Simulation summary

1. N4 O1 Ti5(105) [Immm, #71]: r²SCAN work function 2.66 eV
2. Au4 Fe1(231) [I4/m, #87]: r²SCAN work function 4.95 eV
3. Ni2 Sb2 Sr1(103) [I4/mmm, #139], spin polarisation off: r²SCAN work function 3.85 eV
4. Ga1 Pt2 Zn1(212) [P4/mmm, #123]: r2SCAN+rVV10 work function 4.86 eV
5. Sn3 Te4(0001) [R-3m, #166]: GGA-PBEsol work function 4.90 eV
6. Mn1 Pd4(121) [I4/m, #87]: r²SCAN work function 4.92 eV
7. MnFe5Co6 [Immm], (123) surface: r²SCAN work function 4.91 eV
8. FeCoB [Fmmm], (113) surface: r²SCAN work function 4.73 eV